| Compound | Space group | System | Theory | Result |
|---|---|---|---|---|
| AgPt2Mg4 | R-3m | -2.4% biaxial strain in the (0001) plane, other dimensions held | rev-vdW-DF2 | DOS within ~0.2 eV of EF 0.353 states/eV per atom |
| Ta2SrPb3O9 | P-3m1 | - | PBEsol | theoretical energy gap 2.58 eV |